Simulation summary

DFT-LDA gives ScBN$_2$ (space group #59) a DOS near E$_F$ (about ±0.2 eV) of 0.166 states/eV per atom.
DFT (PBEsol) gives Ag (space group Fm-3m) a DOS near E$_F$ (about ±0.2 eV) of 0.276 states/eV per atom and a Fermi velocity averaged over the Fermi surface of 13.88 10⁵ m/s.